Within r²SCAN+rVV10, the reaction N-H* + SiMe3(NMe2) → N-SiMe3* + HNMe2 (SiMe3(NMe2) = (dimethylamino)trimethylsilane) on theta-TaN(0001), NH-terminated, with NH filling all sites of the next N layer (0.89 nm² periodic slab model) (remark: a structure isn't fully relaxed) is found to have a Si–N bond length of the newly formed bond in the product of 1.73 Å.